DFT results

formula  case  theory  remark  result
polar orthorhombic (Pca21) HfO2 with La on 6.25% of the cation sites and Ta on 6.25% of the cation sites  (001) film at +2% biaxial strain, one quasi-random Hf28La2Ta2O64 cell, uniform polarization reversal with oxygen crossing the cation planes, through Pbcm  r²SCAN+rVV10  not checked against measurements  energy barrier to polarisation reversal, ΔEb 164.9 meV per formula unit; ΔE(reversed − initial), same dopant site occupancy 0.1 meV per formula unit; ½ΔP on switching, c-axis component 72.1 μC/cm2
polar o-Hf0.5Zr0.5O2 with 3.12% of the cations replaced by Be and 1.56% of the O sites left vacant as compensation  (001) film at -2% biaxial strain, one quasi-random Zr16Hf15BeO63 cell, uniform polarization reversal with oxygen crossing the cation planes, through Pbcm  r²SCAN+rVV10  not checked against measurements  energy barrier to polarisation reversal, ΔEb 121.9 meV per formula unit; ΔE(reversed − initial), same dopant site occupancy 5.4 meV per formula unit; ½ΔP on switching, c-axis component 65.0 μC/cm2
polar orthorhombic (Pca21) Hf0.25Zr0.75O2 with Ba on 3.12% of the cation sites and compensating vacancies on 1.56% of the O sites  stress-free, one quasi-random Zr24Hf7BaO63 cell, uniform polarization reversal with the polar and spacer layers swapping roles  DFT (LDA)  not checked against measurements  energy barrier to polarisation reversal, ΔEb 56.1 meV per formula unit; ΔE(reversed − initial), same dopant site occupancy 28.9 meV per formula unit; ½ΔP on switching, c-axis component 51.4 μC/cm2
polar o-ZrO2 with 3.12% of the cations replaced by Be and 1.56% of the O sites left vacant as compensation  (111) film at -2% biaxial strain, one quasi-random Zr31BeO63 cell, uniform polarization reversal through the tetragonal structure  HSE06 on r²SCAN+rVV10 geometries  not checked against measurements  energy barrier to polarisation reversal, ΔEb 18.2 meV per formula unit
wurtzite ZnS with 25% Cd on the cation sublattice  stress-free, one quasi-random Zn36Cd12S48 cell, lowest unconstrained path found for polarization reversal in 48 formula units  HSE06 on r²SCAN+rVV10 geometries  not checked against measurements  energy barrier to polarisation reversal, ΔEb 68.3 meV per formula unit
Hf0.75Zr0.25O2:Ti (Pca2₁, Ti on 3.12% of cation sites)  stress-free, one quasi-random Hf23Zr8TiO64 cell, lowest unconstrained path found for polarization reversal in 32 formula units  DFT (r2SCAN)  not checked against measurements  energy barrier to polarisation reversal, ΔEb 62.3 meV per formula unit
V- and N-doped o-ZrO2 (Pca2₁), V on 6.25% of cation sites and N on 3.12% of anion sites  stress-free, one quasi-random Zr30V2O62N2 cell, lowest unconstrained path found for polarization reversal in 32 formula units  DFT-PBEsol  not checked against measurements  energy barrier to polarisation reversal, ΔEb 20.5 meV per formula unit
wurtzite GaN with 2.08% of the anions replaced by P  stress-free, Ga48PN47 cell, uniform polarization reversal through the layered hexagonal structure  DFT (r2SCAN)  not checked against measurements  energy barrier to polarisation reversal, ΔEb 497.1 meV per formula unit; ΔE(reversed − initial), same dopant site occupancy 0.0 meV per formula unit; ½ΔP on switching, c-axis component 132.4 μC/cm2
Hf0.5Zr0.5O2:Sn (Pca2₁, Sn on 6.25% of cation sites)  (111) film at 0% biaxial strain, one quasi-random Hf15Zr15Sn2O64 cell, lowest unconstrained path found for polarization reversal in 32 formula units  HSE06 on r²SCAN+rVV10 geometries  not checked against measurements  energy barrier to polarisation reversal, ΔEb 51.5 meV per formula unit
wurtzite ZnS with 50% Mg on the cation sublattice  stress-free, one quasi-random Zn24Mg24S48 cell, uniform polarization reversal through the layered hexagonal structure  DFT-PBEsol  not checked against measurements  energy barrier to polarisation reversal, ΔEb 180.2 meV per formula unit; ΔE(reversed − initial), same dopant site occupancy 0.1 meV per formula unit
ZrO2:Ti (Pca2₁, Ti on 12.5% of cation sites)  (001) film at -2% biaxial strain, one quasi-random Zr28Ti4O64 cell, uniform polarization reversal through the tetragonal structure  r²SCAN+rVV10  not checked against measurements  energy barrier to polarisation reversal, ΔEb 53.8 meV per formula unit; ΔE(reversed − initial), same dopant site occupancy 2.7 meV per formula unit; ½ΔP on switching, c-axis component 62.3 μC/cm2
Al0.67Sc0.33N (wurtzite), Ca content 2.08% and Ti content 2.08% of cation sites  stress-free, one quasi-random Al30Sc16TiCaN48 cell, uniform polarization reversal through the layered hexagonal structure  DFT-PBEsol  not checked against measurements  energy barrier to polarisation reversal, ΔEb 50.0 meV per formula unit; ΔE(reversed − initial), same dopant site occupancy 9.3 meV per formula unit; ½ΔP on switching, c-axis component 105.6 μC/cm2